{"compound": "Au substituting for Si at the Σ5 (210)[001] symmetric tilt grain boundary in diamond-cubic Si", "system": "substituting for Si 0.8 Å from the boundary plane, charge 0, one solute atom per 0.99 nm²", "method": "r²SCAN", "remark": "not checked against measurements", "segregation energy from a substitutional site in bulk Si (negative if bound) [eV]": -0.69}